Computed values

Within PBE0-D3(BJ)//ωB97X-D3(BJ), dissociative electron attachment to gas-phase InHF2 yielding F⁻ and InHF (remark: not checked against measurements) is found to have an Eth (thermochemical, 0 K) of 1.38 eV. Within r2SCAN-D4//ωB97X-D3(BJ), the gas-phase ion-pair formation e⁻ + SiH3(Me-amd) → SiH3⁺ + Me-amd⁻ + e⁻ (Me-amd: N,N'-dimethylacetamidinato) (remark: not checked against measurements) is found to have an Eth (thermochemical, 0 K) of 10.32 eV. Within r2SCAN-D4//ωB97X-D3(BJ), the gas-phase dissociative electron attachment e⁻ + SbHMe2 → SbHMe⁻ + CH3 (remark: not checked against measurements) is found to have an Eth (thermochemical, 0 K) of 1.24 eV. the gas-phase dissociative ionization e⁻ + SnH2(iPr) → SnH2⁺ (as loosely held pieces) + iPr + 2 e⁻ was studied in r2SCAN-D4//ωB97X-D3(BJ) (remark: not checked against measurements), where its Eth (thermochemical, 0 K) equals 9.15 eV.